DFT results

Formula  System  Theory  Remark  Result
amorphous Al2O3 with a surface OH density of 7.2 nm⁻²  O atom (in a molecule with no bond to the surface; bonded to H and O; accepting an H bond from O, donating an H bond to O; one of 2 alike) of intact adsorbed H2O2, adsorption density 0.90 nm⁻²  r2SCAN ΔSCF on r2SCAN+rVV10 geometries  not checked against measurements; one small patch, and a learned potential made the glass; the surface is metastable, as it has a lower form; less sure, as electrons probably drifted into a level that the hole pulls down  core-level O 1s binding-energy shift (relative to O bonded to H and O in gaseous H2O2) -2.28 eV; final-state (screening) part of the O 1s shift (relative to O bonded to H and O in gaseous H2O2) -2.02 eV
hydroxylated monoclinic HfO2 (001) facet with 7.6 μ-OH groups per nm²  O atom (in ClMoO2; bonded to Mo, and to Hf of the surface) of the adsorbed product of the step O-H* + MoO2Cl2 → O-MoO2Cl* + HCl, adsorption density 0.95 nm⁻²  HSE06 ΔSCF on r2SCAN+rVV10 geometries  not checked against measurements; the product may have lower forms  core-level O 1s binding-energy shift (relative to O bonded to Mo in gaseous MoO2Cl2) -2.32 eV